{"compound": "La2SiBr2", "space_group": "#12", "method": "rev-vdW-DF2", "K0 [GPa]": 25}
{"compound": "GaMn2ZrHf3Sb2", "space_group": "#38", "method": "DFT (r2SCAN)", "remark": "not the ground state", "K0 [GPa]": 93}
{"compound": "LiTaCoAl", "space_group": "F-43m", "method": "DFT-PBEsol", "K0 [GPa]": 164}
{"compound": "Ag2PtPdO4", "space_group": "#10", "method": "DFT (r2SCAN)", "K0 [GPa]": 139}
{"compound": "NiCo5Cr2", "space_group": "#139", "method": "MEAM (force field)", "K0 [GPa]": 212}
{"compound": "GaIn5As2Sb4", "space_group": "#5", "method": "DFT-PBEsol", "K0 [GPa]": 48}
{"compound": "InNb3", "space_group": "#123", "method": "DFT-PBEsol", "K0 [GPa]": 155}
{"compound": "ordered AlAs0.8Sb0.2", "space_group": "#44", "method": "MACE-MPA-0 (machine-learned potential)", "K0 [GPa]": 74}
{"compound": "Fr2Cs2CuBr3", "space_group": "Cmmm", "method": "PET-MAD-S 1.6 (machine-learned potential)", "K0 [GPa]": 10}
{"compound": "Hf2Sc7", "space_group": "#162", "method": "DFT-PBEsol", "K0 [GPa]": 63}
{"compound": "PdSc2Si2", "space_group": "#127", "method": "DFT-PBEsol", "K0 [GPa]": 129}
{"compound": "MoCuO4", "space_group": "#63", "method": "DFT-PBEsol", "K0 [GPa]": 69, "measured": "MoCuO4 (γ, P-1): bulk modulus 62 GPa (second-order Birch-Murnaghan fit, B' fixed at 4, high-pressure powder XRD)"}